Calculated properties

formula	case	theory	remark	formation energy at the electrode's Fermi level (against O2 molecules) [eV]
interstitial O in a stack of amorphous HfO2 between Ru(0001) electrodes	3.0 Å from the electrode's outer plane at interface 1, 10.5×10¹³ per cm²	DFT-HSE06	one site in one model; includes another atom's leaving its site; run without spin; only one void was searched; not checked against measurements	-1.71